Calculated properties

Sn2Ge3SeTe4 in Cm; DFT (PBE) (remark: doubtful: it includes the strain energy of another functional's geometry); ΔH_f -0.17 eV atom⁻¹
tetragonal Y2BiSb3O8Br2 in I4mm, No. 107; MACE-MPA-0+D3(BJ) (machine-learned potential); ΔH_f -2.26 eV atom⁻¹
orthorhombic Rh2CoNiTi3Al in Amm2, No. 38; DFT (LDA) (remark: doubtful: it includes the strain energy of another functional's geometry); ΔH_f -0.65 eV atom⁻¹
monoclinic Ti2Cl3Br3 in Pm, No. 6; optB88-vdW; ΔH_f -1.85 eV atom⁻¹
trigonal NbSiC2 in P3m1, No. 156; PET-OMat-S (machine-learned potential); ΔH_f 0.03 eV atom⁻¹
monoclinic Hf3ZrTe5Se3 in Cm, No. 8; r2SCAN+D3(BJ); ΔH_f -1.20 eV atom⁻¹
tetragonal RuCoSi2 in P4/mmm, No. 123; DFT (PBEsol) (remark: doubtful: it includes the strain energy of another functional's geometry); ΔH_f -0.57 eV atom⁻¹
rhombohedral Ca3SnTa4O14 in R-3m, No. 166; SCAN (remark: doubtful: it includes the strain energy of another functional's geometry); ΔH_f -3.10 eV atom⁻¹